Formula, Space group, Case, Theory, Remark, Final-state energy for CO₂ dissociation onto adjacent sites (r2SCAN) [eV]
(0001)-oriented Sn₆Fe₆Zr surface, "P6/mmm, hexagonal", -, DFT (r2SCAN), "on (0001), C next to Fe, O to Fe and Sn", -0.01
HfZnAl, Imma, (011) surface, DFT (r2SCAN), "on the Hf side of (011), next to Al and Hf", -3.67
(10-11)-oriented Al₅Zn₁₂La₂ surface, "R-3m, rhombohedral", -, DFT (r2SCAN), "on (10−11), C next to La, O to Al and La", -0.95